Calculations on ScAlSn (Cmcm, no. 63) with PET-OMat-S (machine-learned potential) yield a compression modulus of 68 GPa. Calculations on Y₃Fe₂Cd (P4/mmm, no. 123) with GGA-PBEsol yield a compression modulus of 65 GPa. With PET-MAD-S 1.6+D3(BJ) (machine-learned potential), we obtain for Be₃CdS₃Se (R3m, no. 160) a compression modulus of 79 GPa. Calculations on Pd2CuZn5 (I4/mmm) with GGA-PBEsol yield a compression modulus of 143 GPa. Calculations on In₃P₂Sb (Imm2, no. 44) with PET-MAD-S 1.6 (machine-learned potential) yield a compression modulus of 56 GPa. With PET-OMat-S (machine-learned potential), we obtain for TaNb₃Ru₆ (Amm2, no. 38) a compression modulus of 218 GPa. Calculations on Al₄NAs₂Sb (I4̄, no. 82) with LDA yield a compression modulus of 87 GPa. With r²SCAN, we obtain for Au2Na5Ag (P-4m2) a compression modulus of 29 GPa. With PET-MAD-S 1.6 (machine-learned potential), we obtain for YZrSb (P4/nmm, no. 129) a compression modulus of 73 GPa. With HSEsol, we obtain for HfIn₂ (P4/mmm, no. 123) a compression modulus of 82 GPa. Calculations on CdSn₃Se₄ (Pm3̄m, no. 221) with LDA yield a compression modulus of 64 GPa. Calculations on BeGeSb2 (I-42d) with GGA-PBEsol yield a compression modulus of 58 GPa. Calculations on Mn₅Al₃ (Im3̄m, no. 229) with GGA-PBEsol yield a compression modulus of 178 GPa. Calculations on BaCuSn (Imm2, no. 44) with GGA-PBEsol yield a compression modulus of 42 GPa. With GGA-PBEsol, we obtain for WRu2Ir (P4/mmm) a compression modulus of 357 GPa. Calculations on tetragonal lead titanium oxide with GGA-PBEsol (remark: doubtful: two programs disagree under PBEsol) yield a compression modulus of 82 GPa. Experiment gives it a bulk modulus of 88 GPa (tetragonal perovskite, single crystal, Brillouin light scattering).